hexagonal lanthanum tribromide, point defect S_Br, 1 in 18 by PBE0 → calculated energy gap between occupied and unoccupied states 2.590 eV, total spin magnetic moment of the cell 1 Bohr magnetons, maximum atom-resolved spin moment 0.696 Bohr magnetons
Ge5Si2 (R3m), neutral point defect Va_Ge (site 1 of 10), 42-atom cell by r2SCAN → calculated energy gap between occupied and unoccupied states 0.000 eV
ordered Ge0.8125Si0.1875 (R3m), point defect Pb_Ge (site 9 of 13), 1 in 39 by GFN1-xTB (tight binding) → calculated energy gap between occupied and unoccupied states 0.057 eV
ordered In0.625Ga0.25Al0.125N (P3m1), point defect As_N (site 2 of 8), 1 in 24 by PBEsol+D3(BJ) → calculated energy gap between occupied and unoccupied states 0.000 eV
CdHg6ZnSe8 (P-42m), neutral Hg vacancy (site 3 of 3), 32-atom cell by r2SCAN → calculated energy gap between occupied and unoccupied states 0.000 eV
Ti6Al2O (Fm-3m), neutral point defect Va_Al, 36-atom cell by SCAN+rVV10 (remark: doubtful: the moment doesn't fit the electron count, so bands are partly filled on this k-mesh) → calculated energy gap between occupied and unoccupied states 0.000 eV
MgZn3S4 (I-42m), Sb substituting for S, 1 in 16 by HSEsol → calculated energy gap between occupied and unoccupied states 0.000 eV
spinel dimagnesium silicate, point defect Bi_Mg, 6.25% Bi by DD-r2SCANH → calculated energy gap between occupied and unoccupied states 3.533 eV, total spin magnetic moment of the cell 1 Bohr magnetons, maximum atom-resolved spin moment 0.310 Bohr magnetons